Relaxed structures from a DFT study of Si on P's site at the Al core of the 30° Shockley partial in AlP (F-43m)

They can include metastable forms and reference structures, such as a clean host or a free molecule. Learned potentials proposed many of the starting structures, and made any amorphous part.

The defect in the perfect supercell (Al288P287Si, net moment 1 μB), relaxed in r2SCAN:
576
Lattice="20.1282 -18.9771 0 20.1282 18.9771 0 0 0 15.4947" pbc="T T T"
P 20.133 -16.601 0.001
Al 22.369 -15.813 0.001
P 15.656 -13.438 0.002
P 22.365 -13.441 0
Al 24.6 -12.652 0
Al 17.892 -12.649 0.001
P 11.182 -10.28 0.001
P 17.89 -10.277 0.001
P 24.596 -10.281 0
Al 13.418 -9.489 0.001
Al 20.126 -9.487 0
Al 26.832 -9.491 0
P 13.418 -7.116 0
P 20.125 -7.115 0
P 26.828 -7.119 0.002
Al 8.946 -6.326 0
Al 15.654 -6.325 0
Al 22.361 -6.326 0.001
Al 29.062 -6.321 0.005
P 8.948 -3.954 0
P 15.655 -3.953 0
P 22.361 -3.953 0.001
P 29.045 -3.951 0.033
P 35.802 -3.937 0.001
Al 4.478 -3.163 0
Al 11.184 -3.163 0
Al 17.891 -3.162 0
Al 24.598 -3.164 0.004
P 4.477 -0.791 0
P 11.184 -0.791 -0.001
P 17.892 -0.79 0
P 24.601 -0.792 0.004
P 31.304 -0.767 0.036
P 38.032 -0.783 0.002
Al 0.009 0.004 0.002
Al 6.713 -0.001 0
Al 13.42 0.001 -0.001
Al 20.128 0.001 0.001
Al 26.839 -0.002 0.009
Al 33.549 0.004 0.007
P 6.712 2.371 0
P 20.129 2.373 0
P 26.839 2.37 0.004
P 33.549 2.378 0.006
Al 8.948 3.162 -0.001
Al 22.366 3.163 0.002
Al 29.076 3.16 0.005
Al 35.786 3.168 0.003
P 8.946 5.534 -0.002
P 22.365 5.535 0
P 29.075 5.532 0.002
Al 24.602 6.325 0.001
Al 31.311 6.325 0.002
P 24.601 8.697 -0.001
Al 26.838 9.487 0.001
P 26.838 11.86 0
P 22.37 15.024 -0.001
Al 17.907 15.822 0.003
Al 31.281 -3.146 0.072
Al 19.012 -15.813 1.937
P 19.01 -13.441 1.938
P 25.72 -13.442 1.936
Al 21.246 -12.651 1.937
Al 14.537 -12.649 1.939
P 14.536 -10.277 1.938
P 21.243 -10.279 1.937
P 27.954 -10.279 1.935
Al 10.064 -9.489 1.938
Al 16.772 -9.487 1.938
Al 23.479 -9.489 1.937
Al 30.189 -9.487 1.933
P 10.064 -7.117 1.937
P 16.771 -7.115 1.937
P 23.476 -7.118 1.938
P 30.188 -7.115 1.935
Al 12.3 -6.326 1.937
Al 19.007 -6.325 1.937
Al 25.711 -6.326 1.939
Al 32.42 -6.314 1.926
P 5.595 -3.955 1.936
P 12.302 -3.954 1.936
P 19.008 -3.953 1.937
P 25.7 -3.954 1.949
Al 7.831 -3.163 1.936
Al 14.537 -3.162 1.936
Al 21.244 -3.162 1.938
Al 34.665 -3.157 1.933
P 1.125 -0.789 1.938
P 7.831 -0.791 1.937
P 14.538 -0.79 1.936
P 21.246 -0.79 1.938
P 27.952 -0.788 1.95
P 34.668 -0.786 1.942
Al 3.36 0.001 1.937
Al 10.066 0 1.936
Al 16.774 0.001 1.936
Al 23.483 0 1.941
Al 36.906 0.003 1.937
P 3.358 2.373 1.937
P 10.066 2.372 1.936
P 16.775 2.373 1.934
P 23.484 2.372 1.939
P 36.904 2.375 1.939
Al 5.594 3.163 1.937
Al 12.302 3.164 1.935
Al 19.011 3.164 1.936
Al 25.721 3.162 1.941
Al 32.429 3.167 1.942
P 12.301 5.536 1.933
P 19.01 5.536 1.933
P 25.72 5.534 1.939
P 32.429 5.539 1.94
Al 7.828 6.326 1.935
Al 14.535 6.333 1.928
Al 21.247 6.326 1.936
Al 27.957 6.324 1.939
P 14.532 8.709 1.921
P 21.247 8.698 1.933
P 27.956 8.696 1.937
Al 16.771 9.496 1.927
Al 23.483 9.488 1.936
P 16.765 11.869 1.921
P 23.484 11.86 1.935
Al 19.006 12.654 1.93
Al 25.721 12.65 1.936
P 19.021 15.026 1.938
Al 21.256 15.816 1.937
P 32.429 -3.947 1.985
Al 27.932 -3.162 1.957
Al 30.186 0.018 1.96
P 30.189 2.387 1.951
P 20.13 -16.604 3.874
Al 22.366 -15.814 3.874
P 15.655 -13.441 3.875
P 22.365 -13.442 3.873
Al 17.891 -12.651 3.874
Al 24.601 -12.651 3.873
P 11.181 -10.278 3.875
P 17.889 -10.279 3.874
P 24.599 -10.279 3.873
Al 13.418 -9.488 3.875
Al 20.125 -9.489 3.874
Al 26.835 -9.488 3.872
P 13.417 -7.116 3.874
P 20.124 -7.117 3.874
P 26.834 -7.116 3.873
Al 8.946 -6.327 3.874
Al 15.653 -6.325 3.874
Al 22.359 -6.326 3.875
Al 29.07 -6.324 3.872
P 8.949 -3.955 3.873
P 15.654 -3.953 3.873
P 22.355 -3.954 3.879
P 29.068 -3.952 3.885
P 35.788 -3.951 3.869
Al 4.479 -3.163 3.873
Al 11.184 -3.163 3.873
Al 17.89 -3.162 3.874
Al 24.589 -3.162 3.883
Al 31.305 -3.158 3.9
P 4.478 -0.791 3.874
P 11.185 -0.791 3.873
P 17.892 -0.79 3.873
P 24.598 -0.79 3.881
P 31.309 -0.785 3.89
P 38.024 -0.789 3.874
Al 0.003 0.001 3.874
Al 6.713 0 3.873
Al 13.42 0 3.873
Al 20.129 0.001 3.875
Al 26.835 0.002 3.884
Al 33.547 0.001 3.878
P 6.712 2.372 3.873
P 13.42 2.373 3.871
P 20.129 2.373 3.873
P 26.836 2.374 3.881
P 33.547 2.374 3.878
Al 8.948 3.163 3.873
Al 15.656 3.166 3.869
Al 22.366 3.163 3.875
Al 29.071 3.17 3.886
Al 35.784 3.164 3.875
P 8.946 5.535 3.872
P 15.655 5.539 3.864
P 22.365 5.535 3.873
P 29.073 5.54 3.88
Al 11.182 6.326 3.87
Al 17.892 6.329 3.868
Al 24.602 6.325 3.875
Al 31.31 6.327 3.877
P 11.181 8.698 3.868
P 17.89 8.701 3.864
P 24.602 8.697 3.873
Al 13.418 9.491 3.864
Al 20.128 9.49 3.869
Al 26.838 9.486 3.875
P 13.418 11.861 3.857
P 20.127 11.861 3.866
P 26.839 11.859 3.873
Al 15.654 12.655 3.864
Al 22.365 12.651 3.87
P 22.372 15.023 3.873
Al 17.896 15.816 3.871
Al 19.011 -15.814 5.811
P 19.01 -13.442 5.811
P 25.72 -13.442 5.809
Al 14.536 -12.651 5.812
Al 21.246 -12.651 5.81
P 14.535 -10.279 5.811
P 21.244 -10.279 5.81
P 27.955 -10.28 5.808
Al 10.063 -9.489 5.812
Al 16.771 -9.488 5.811
Al 23.48 -9.489 5.81
P 10.064 -7.117 5.811
P 16.77 -7.116 5.811
P 23.479 -7.117 5.81
P 30.191 -7.118 5.806
Al 12.3 -6.326 5.811
Al 19.006 -6.325 5.811
Al 25.715 -6.326 5.81
Al 32.429 -6.329 5.797
P 5.597 -3.955 5.809
P 12.301 -3.954 5.81
P 19.005 -3.953 5.812
P 25.714 -3.954 5.816
P 32.435 -3.958 5.817
Al 7.832 -3.164 5.81
Al 14.537 -3.162 5.81
Al 21.24 -3.161 5.814
Al 27.95 -3.164 5.819
Al 34.671 -3.162 5.807
P 1.122 -0.79 5.81
P 7.831 -0.791 5.81
P 14.538 -0.79 5.809
P 21.245 -0.789 5.813
P 27.955 -0.791 5.821
P 34.668 -0.79 5.813
Al 3.358 0 5.81
Al 10.067 0 5.81
Al 16.774 0.001 5.809
Al 23.482 0.001 5.816
Al 30.191 0.002 5.824
Al 36.905 0 5.811
P 3.357 2.372 5.81
P 10.066 2.371 5.809
P 16.774 2.373 5.806
P 23.482 2.373 5.814
P 30.192 2.374 5.821
P 36.903 2.372 5.812
Al 5.593 3.163 5.81
Al 12.302 3.162 5.808
Al 19.01 3.165 5.809
Al 25.719 3.163 5.818
Al 32.43 3.163 5.815
P 12.301 5.534 5.806
P 19.009 5.537 5.806
P 25.719 5.535 5.815
P 32.428 5.535 5.814
Al 7.828 6.325 5.809
Al 14.538 6.324 5.803
Al 21.247 6.326 5.809
Al 27.955 6.325 5.818
P 14.539 8.695 5.798
P 21.246 8.698 5.806
P 27.955 8.697 5.814
Al 10.063 9.487 5.806
Al 16.774 9.489 5.803
Al 23.483 9.488 5.809
P 16.775 11.861 5.8
P 23.483 11.86 5.808
Al 25.72 12.65 5.809
Al 19.012 12.652 5.805
P 19.017 15.024 5.806
Al 21.252 15.815 5.808
P 20.13 -16.605 7.748
Al 22.366 -15.814 7.747
P 15.654 -13.442 7.748
P 22.364 -13.442 7.747
Al 17.891 -12.652 7.748
Al 24.601 -12.652 7.746
P 11.181 -10.28 7.749
P 17.889 -10.279 7.747
P 24.599 -10.28 7.746
Al 13.417 -9.489 7.748
Al 20.125 -9.489 7.747
Al 26.835 -9.491 7.745
P 13.417 -7.117 7.748
P 20.123 -7.117 7.747
P 26.834 -7.118 7.745
Al 8.946 -6.327 7.748
Al 15.653 -6.325 7.748
Al 22.359 -6.326 7.746
Al 29.071 -6.33 7.742
P 8.948 -3.954 7.747
P 15.653 -3.953 7.748
P 22.36 -3.953 7.749
P 35.793 -3.955 7.739
Al 4.48 -3.163 7.745
Al 11.184 -3.163 7.747
Al 17.889 -3.162 7.749
Al 31.31 -3.166 7.737
P 4.478 -0.791 7.746
P 11.184 -0.792 7.747
P 17.891 -0.789 7.747
P 38.024 -0.791 7.747
Al 0.004 0 7.747
Al 6.713 -0.001 7.746
Al 13.42 -0.001 7.746
Al 20.127 0.002 7.749
P 6.712 2.372 7.746
P 13.42 2.371 7.745
P 20.127 2.374 7.747
Al 8.947 3.162 7.746
Al 15.657 3.161 7.744
Al 35.785 3.162 7.749
P 8.946 5.533 7.745
P 15.657 5.532 7.74
P 22.364 5.536 7.748
Al 11.183 6.323 7.743
Al 17.892 6.327 7.744
P 11.182 8.694 7.741
P 17.892 8.699 7.741
P 24.6 8.698 7.748
Al 13.421 9.48 7.735
Al 20.129 9.489 7.743
Al 26.837 9.488 7.749
P 13.425 11.85 7.725
P 20.13 11.86 7.742
P 26.838 11.86 7.747
Al 15.659 12.65 7.739
Al 22.367 12.651 7.745
P 22.374 15.023 7.742
Al 17.901 15.814 7.743
P 29.073 -3.957 7.753
Al 24.595 -3.163 7.75
P 24.602 -0.791 7.753
P 31.315 -0.795 7.76
Al 26.839 -0.002 7.757
Al 33.552 -0.001 7.751
P 26.838 2.37 7.755
P 33.548 2.371 7.751
Al 22.364 3.164 7.75
Al 29.076 3.156 7.759
P 29.075 5.53 7.755
Al 24.6 6.326 7.75
Al 31.31 6.325 7.75
P 32.454 -3.977 9.646
Al 19.012 -15.814 9.685
P 19.009 -13.442 9.684
P 25.719 -13.443 9.683
Al 14.536 -12.652 9.685
Al 21.245 -12.652 9.684
P 14.535 -10.279 9.685
P 21.242 -10.28 9.683
P 27.953 -10.283 9.681
Al 10.063 -9.49 9.686
Al 16.771 -9.488 9.684
Al 23.478 -9.49 9.682
P 10.063 -7.118 9.685
P 16.771 -7.116 9.684
P 23.474 -7.118 9.682
P 30.189 -7.124 9.677
Al 12.3 -6.326 9.685
Al 19.007 -6.325 9.684
Al 25.71 -6.33 9.68
Al 32.431 -6.349 9.658
P 5.595 -3.954 9.683
P 12.301 -3.954 9.684
P 19.008 -3.953 9.685
P 25.711 -3.957 9.687
Al 7.83 -3.164 9.684
Al 14.536 -3.163 9.685
Al 21.244 -3.162 9.687
Al 27.947 -3.169 9.685
Al 34.688 -3.162 9.681
P 1.126 -0.789 9.682
P 7.83 -0.792 9.683
P 14.537 -0.79 9.684
P 21.246 -0.79 9.686
P 27.96 -0.798 9.696
P 34.672 -0.791 9.685
Al 3.36 0.001 9.683
Al 10.066 -0.001 9.683
Al 16.773 0.001 9.684
Al 23.482 0 9.689
Al 30.201 -0.017 9.702
Al 36.909 0.001 9.686
P 3.358 2.372 9.683
P 10.065 2.37 9.682
P 16.773 2.373 9.683
P 23.483 2.372 9.687
P 30.198 2.359 9.698
P 36.904 2.373 9.685
Al 5.593 3.162 9.683
Al 12.302 3.16 9.682
Al 19.01 3.164 9.684
Al 25.719 3.162 9.691
Al 32.431 3.161 9.688
P 12.301 5.532 9.68
P 19.009 5.537 9.682
P 25.719 5.534 9.687
P 32.428 5.533 9.686
Al 7.827 6.323 9.682
Al 14.539 6.318 9.677
Al 21.246 6.327 9.684
Al 27.956 6.323 9.689
P 14.542 8.687 9.669
P 21.246 8.699 9.682
P 27.955 8.696 9.686
Al 10.062 9.481 9.678
Al 16.775 9.49 9.678
Al 23.482 9.489 9.684
P 16.774 11.862 9.679
P 23.483 11.861 9.683
Al 19.012 12.652 9.679
Al 25.72 12.651 9.684
P 19.03 15.024 9.672
Al 21.261 15.815 9.678
Al 31.294 -3.213 11.537
P 20.133 -16.601 11.621
Al 22.368 -15.814 11.62
P 15.655 -13.441 11.622
P 22.364 -13.442 11.62
Al 17.891 -12.65 11.621
Al 24.599 -12.654 11.619
P 11.181 -10.281 11.622
P 17.89 -10.278 11.621
P 24.594 -10.283 11.619
Al 13.418 -9.489 11.622
Al 20.126 -9.488 11.621
Al 26.829 -9.496 11.617
P 13.418 -7.117 11.621
P 20.125 -7.116 11.621
P 26.819 -7.125 11.616
Al 8.946 -6.327 11.621
Al 15.654 -6.325 11.621
Al 22.361 -6.326 11.621
Al 29.054 -6.346 11.61
P 8.948 -3.954 11.621
P 15.654 -3.953 11.621
P 22.362 -3.954 11.623
P 29.059 -3.973 11.627
P 35.823 -3.944 11.604
Al 4.478 -3.163 11.62
Al 11.183 -3.163 11.621
Al 17.89 -3.162 11.622
Al 24.599 -3.164 11.627
P 4.477 -0.791 11.62
P 11.184 -0.791 11.621
P 17.892 -0.79 11.621
P 24.601 -0.792 11.625
P 31.33 -0.827 11.649
P 38.032 -0.785 11.621
Al 0.009 0.004 11.619
Al 6.712 -0.001 11.62
Al 13.42 0 11.621
Al 20.128 0.001 11.623
Al 26.839 -0.003 11.631
Al 33.563 -0.003 11.628
P 6.711 2.37 11.62
P 13.42 2.372 11.62
P 20.128 2.373 11.621
P 26.839 2.369 11.626
P 33.548 2.371 11.623
Al 8.947 3.16 11.619
Al 15.656 3.164 11.62
Al 22.365 3.163 11.623
Al 29.076 3.157 11.63
Al 35.786 3.164 11.623
P 8.945 5.531 11.619
P 15.655 5.536 11.618
P 22.364 5.535 11.621
P 29.075 5.53 11.625
Al 11.181 6.32 11.616
Al 17.891 6.328 11.619
Al 24.601 6.325 11.623
Al 31.31 6.324 11.624
P 11.179 8.692 11.615
P 17.891 8.7 11.617
P 24.601 8.697 11.621
Al 13.421 9.471 11.603
Al 20.128 9.49 11.619
Al 26.837 9.488 11.622
P 13.425 11.839 11.588
P 20.128 11.862 11.618
P 26.838 11.86 11.621
Al 15.656 12.662 11.615
Al 22.366 12.652 11.619
P 22.37 15.024 11.62
Al 17.919 15.819 11.607
Al 32.36 -6.382 13.484
Al 34.726 -3.102 13.534
Al 19.022 -15.801 13.558
P 19.014 -13.432 13.558
P 25.714 -13.449 13.557
Al 14.537 -12.652 13.559
Al 21.25 -12.647 13.558
P 14.536 -10.279 13.558
P 21.245 -10.276 13.558
P 27.938 -10.296 13.556
Al 10.064 -9.489 13.559
Al 16.772 -9.488 13.558
Al 23.481 -9.488 13.557
P 30.14 -7.154 13.552
P 10.064 -7.117 13.558
P 16.771 -7.116 13.558
P 23.478 -7.116 13.558
Al 12.3 -6.326 13.558
Al 19.007 -6.325 13.558
Al 25.714 -6.327 13.559
P 5.595 -3.954 13.557
P 12.301 -3.954 13.558
P 19.008 -3.953 13.558
P 25.719 -3.955 13.561
Si 32.467 -3.93 13.633
Al 7.83 -3.163 13.558
Al 14.537 -3.163 13.558
Al 21.244 -3.163 13.559
Al 27.958 -3.166 13.577
P 1.124 -0.789 13.558
P 7.83 -0.791 13.557
P 14.538 -0.79 13.557
P 21.246 -0.79 13.559
P 27.958 -0.795 13.566
P 34.704 -0.738 13.565
Al 3.359 -0.001 13.558
Al 10.066 0 13.557
Al 16.774 0.001 13.558
Al 23.483 -0.001 13.562
Al 30.197 -0.015 13.579
Al 36.931 0.03 13.56
P 3.356 2.37 13.558
P 10.066 2.372 13.557
P 16.774 2.373 13.557
P 23.483 2.372 13.56
P 30.196 2.361 13.563
P 36.917 2.396 13.56
Al 5.591 3.158 13.557
Al 12.302 3.163 13.556
Al 19.01 3.164 13.558
Al 25.72 3.161 13.562
Al 32.431 3.16 13.562
P 12.3 5.536 13.555
P 19.01 5.537 13.556
P 25.72 5.533 13.56
P 32.429 5.533 13.56
Al 7.821 6.313 13.556
Al 14.536 6.328 13.554
Al 21.247 6.327 13.557
Al 27.956 6.324 13.561
P 14.535 8.702 13.55
P 21.246 8.699 13.556
P 27.956 8.696 13.559
Al 10.043 9.46 13.552
Al 16.772 9.494 13.552
Al 23.483 9.489 13.557
P 16.772 11.866 13.55
P 23.483 11.861 13.556
Al 19.01 12.656 13.554
Al 25.72 12.651 13.558
P 19.018 15.028 13.556
Al 21.253 15.815 13.557
P 13.42 2.373 15.493
Al 15.656 3.165 15.493
P 15.655 5.537 15.49
Al 11.182 6.326 15.492
Al 17.892 6.329 15.492
P 11.178 8.699 15.49
P 17.89 8.701 15.489
Al 13.409 9.506 15.478
Al 20.128 9.491 15.491
P 13.398 11.893 15.463
P 20.128 11.862 15.49
Al 15.646 12.671 15.476
Al 22.365 12.652 15.493
